First-principles data

W(110), with half a layer of O in threefold hollows (2×1), reaction Ru(tmm)(CO)3 → Ru(tmm)(CO)2* + CO* (Ru(tmm)(CO)3 = tricarbonyl(trimethylenemethane)ruthenium) at a full inhibitor layer of aniline (bound by aniline → C6H6N* + ½ H2; 3.5 per nm²), 1.70 nm² cell, gas at 10 Pa | transition-state theory on optB88-vdW//r2SCAN+rVV10 (remark: not checked against measurements; from a constrained structure, not a true saddle; with estimated vibrations) | Arrhenius activation energy for reaction from the adsorbed state (250 °C) 3.77 eV | base-10 logarithm of the unimolecular rate constant from the adsorbed state in s⁻¹ at 250 °C -25.3 | lg of the reactive collision probability at the surface at 250 °C -38.7
F-terminated amorphous HfO2 (6.7 F nm⁻²), reaction HfCp(NMe2)3 → Hf(C5H5)(NMe2)2* + NMe2* (HfCp(NMe2)3 = (cyclopentadienyl)tris(dimethylamido)hafnium), supercell area 1.19 nm², p_gas = 10 Pa | transition-state theory on ωB97M-V//r2SCAN+rVV10 (remark: r2SCAN+rVV10 missed its lab check on sticking probabilities; a higher saddle may lie on the way; no saddle was found; one patch of a glass that a learned potential made; the product can fall back, so it assumes a further step that takes 1 s; the slab has a lower form) | log10 of net reaction events per site per second at 150 °C, disregarding competing reactions 4.1 | log10 of net reaction events per site per second at 250 °C, disregarding competing reactions 4.1 | log10 of net reaction events per site per second at 350 °C, disregarding competing reactions 3.2 | log10 of net reaction events per site per second at 450 °C, disregarding competing reactions 0.5
OH-terminated α-cristobalite SiO2(101) (single silanols, 4.9 OH/nm²), reaction O-H* + Mo(PhEt)2 → O-Mo(PhEt)(PhEt·H)* (Mo(PhEt)2 = bis(ethylbenzene)molybdenum), supercell area 1.63 nm², p_gas = 10 Pa | transition-state theory on optB88-vdW//r2SCAN+rVV10 (remark: r2SCAN+rVV10 missed its lab check on sticking probabilities; a lower path may exist) | Arrhenius activation energy for reaction from the adsorbed state (250 °C) 1.23 eV | base-10 logarithm of the unimolecular rate constant from the adsorbed state in s⁻¹ at 250 °C -0.1 | log10(k_−1/s⁻¹) for the reverse step at 250 °C 4.0 | base-10 logarithm of the per-site forward rate in s⁻¹ at 250 °C, assuming no reverse reaction -3.5
TiN(111), with a full layer of O in the places of the next N, and H on one O in three, reaction O-H* + Mo(C6H6)2 → O-Mo(C6H6)(C6H6·H)*, 0.93 nm² cell | rev-vdW-DF2//r2SCAN+rVV10 (remark: r2SCAN+rVV10 missed its lab check on barriers; a lower path may exist; a structure isn't fully relaxed; the path was followed in a higher electronic state) | apparent activation energy relative to the separated reactants 1.02 eV
Ru(0001) (clean surface), reaction HfCp(NMe2)3 → Hf(C5H5)(NMe2)2* + NMe2* (HfCp(NMe2)3 = (cyclopentadienyl)tris(dimethylamido)hafnium) at a full inhibitor layer of 1-octanethiol (bound by OctSH → C8H17S* + ½ H2; 5.7 per nm²), less one molecule per cell,, supercell area 1.57 nm², p_gas = 10 Pa | transition-state theory on rev-vdW-DF2//r2SCAN+rVV10 (remark: not checked against measurements; from a constrained structure, not a true saddle; the inhibitors move aside, over an unknown barrier; the reference layer relaxed to a lower form; with estimated vibrations) | base-10 logarithm of the unimolecular rate constant from the adsorbed state in s⁻¹ at 250 °C -48.5